DFT results

Within time-dependent LDA, Li3HS (#127) is found to have a main peak of electron energy loss by TDDFT of 15.9 eV. cubic AlLiK2H6 was studied in time-dependent LDA, where its main peak of electron energy loss by TDDFT equals 13.2 eV. Li3AlICl5 (R3) was studied in time-dependent LDA, where its main peak of electron energy loss by TDDFT equals 18.6 eV. Within time-dependent LDA, BeOs2Cr (#225) is found to have a main peak of electron energy loss by TDDFT of 28.9 eV. Within time-dependent LDA, tetragonal calcium chloride is found to have a main peak of electron energy loss by TDDFT of 18.7 eV. ordered W0.5Mo0.5B (#109) was studied in time-dependent LDA, where its main peak of electron energy loss by TDDFT equals 26.8 eV. Within time-dependent LDA, CoIrBeB2 (P4/nmm) is found to have a main peak of electron energy loss by TDDFT of 26.3 eV. Within time-dependent LDA, antifluorite diberyllium boride is found to have a main peak of electron energy loss by TDDFT of 20.1 eV. Within time-dependent LDA, orthorhombic ruthenium diboride is found to have a main peak of electron energy loss by TDDFT of 27.6 eV. Within time-dependent LDA, Li2S (P4/nmm) is found to have a main peak of electron energy loss by TDDFT of 16.9 eV. Within time-dependent LDA, Ru2Rh (Cmcm) is found to have a main peak of electron energy loss by TDDFT of 30.7 eV. Within time-dependent LDA, Ru2MoB2 (#65) is found to have a main peak of electron energy loss by TDDFT of 27.8 eV. cesium hydrosulfide (#129) was studied in time-dependent LDA, where its main peak of electron energy loss by TDDFT equals 21.1 eV. Pt4EuB (#191) was studied in time-dependent LDA, where its main peak of electron energy loss by TDDFT equals 32.0 eV. Ac3MgAlS7 (P63) was studied in time-dependent r2SCAN, where its main peak of electron energy loss by TDDFT equals 24.1 eV. Within time-dependent LDA, lithium metathiogermanate (#36) is found to have a main peak of electron energy loss by TDDFT of 17.8 eV. MgLi2SiS4 (#62) was studied in time-dependent r2SCAN, where its main peak of electron energy loss by TDDFT equals 18.3 eV. potassium tribromide (#62) was studied in time-dependent r2SCAN, where its main peak of electron energy loss by TDDFT equals 20.3 eV. W2B7 (#194) was studied in time-dependent r2SCAN, where its main peak of electron energy loss by TDDFT equals 26.2 eV. thiospinel CuIr2S4 (Fd-3m) was studied in time-dependent r2SCAN, where its main peak of electron energy loss by TDDFT equals 23.2 eV. MgLiCl3 (#12) was studied in time-dependent LDA, where its main peak of electron energy loss by TDDFT equals 19.9 eV. BeIrSi (#62) was studied in time-dependent r2SCAN, where its main peak of electron energy loss by TDDFT equals 23.0 eV. Within time-dependent LDA, AlLiS4 (#14) is found to have a main peak of electron energy loss by TDDFT of 20.0 eV. Within time-dependent LDA, chalcopyrite BeCN2 is found to have a main peak of electron energy loss by TDDFT of 31.3 eV.